Zn_Ru substitutional defect in amorphous Ru₇₀Ta₃₀, avg. over sites by r2SCAN meta-GGA (remark: this method missed its lab check; a learned potential made the glass; sites were chosen for an easy hop of the host's atom) → activation energy of the vacancy hop relative to Ru's own (barrier difference less binding) -0.46 eV
Y on Ru's site in amorphous Ru50Zr50, mean over sites by PBEsol on r2SCAN geometries (remark: the same calculation in r2SCAN missed its lab check; a learned potential made the glass; some hops differ from the host atom's; only 1 site gave a value; sites were chosen for an easy hop of the host's atom) → activation energy of the vacancy hop relative to Ru's own (barrier difference less binding) -1.00 eV
Au_Ru substitutional defect in amorphous Ru₅₀Zr₅₀, avg. over sites by PBEsol on r2SCAN geometries (remark: the same calculation in r2SCAN missed its lab check; a learned potential made the glass; sites were chosen for an easy hop of the host's atom) → activation energy of the vacancy hop relative to Ru's own (barrier difference less binding) -0.23 eV